Computed values

1. Co2Cu2Al (space group R-3m, #166): EAM (force field) lowest zone-center optical phonon frequency (negative if imaginary) 55.76 cm^-1
2. Sc2TiB6 (space group P6/mmm): DFT (PBEsol) lowest zone-center optical phonon frequency (negative if imaginary) 301.6 cm^-1
3. Rb2NaAs (space group P63/mmc): DFT (PBEsol) lowest zone-center optical phonon frequency (negative if imaginary) 44.22 cm^-1
4. Ir4Ni (space group I4/m): DFT (PBEsol) lowest zone-center optical phonon frequency (negative if imaginary) 131.8 cm^-1
5. ZrAuGa (space group Pnma, #62): DFT (PBEsol) lowest zone-center optical phonon frequency (negative if imaginary) 67.05 cm^-1
6. MgGa2Al2 (space group I4/mmm, #139): DFT (PBEsol) lowest zone-center optical phonon frequency (negative if imaginary) 48.25 cm^-1
7. Mg6In2Ga (space group P-62m): PET-OMat-S (machine-learned potential) lowest zone-center optical phonon frequency (negative if imaginary) 48.38 cm^-1
8. Fe4Co3PtNi2 (space group P4mm, #99): DFT (PBEsol) lowest zone-center optical phonon frequency (negative if imaginary) 77.15 cm^-1
9. Mg2La3In (space group P4/mmm, #123): MACE-MPA-0 (machine-learned potential) lowest zone-center optical phonon frequency (negative if imaginary) 58.94 cm^-1
10. Fe3As (space group Pm-3m, #221): DFT-LDA (remark: doubtful) lowest zone-center optical phonon frequency (negative if imaginary) 130.8 cm^-1
11. ZrZn2Sb (space group I-4m2, #119): PET-MAD-S 1.6 (machine-learned potential) lowest zone-center optical phonon frequency (negative if imaginary) 58.33 cm^-1
12. Zr2Ni2Ag (space group P4/mbm, #127): EAM (force field) lowest zone-center optical phonon frequency (negative if imaginary) 77.04 cm^-1
13. TaPtAl (space group F-43m, #216): EAM (force field) lowest zone-center optical phonon frequency (negative if imaginary) 120.6 cm^-1
14. Au2AgInSb (space group P3m1, #156): MACE-MPA-0 (machine-learned potential) (remark: doubtful: it relaxed to a cell whose proportions differ from the given one's by over 8%) lowest zone-center optical phonon frequency (negative if imaginary) 42.07 cm^-1
15. MnAgAl2 (space group P4/mmm, #123): PET-OMat-S (machine-learned potential) lowest zone-center optical phonon frequency (negative if imaginary) 75.51 cm^-1
16. Hf2AlSi2 (space group Immm): DFT (PBEsol) lowest zone-center optical phonon frequency (negative if imaginary) 91.95 cm^-1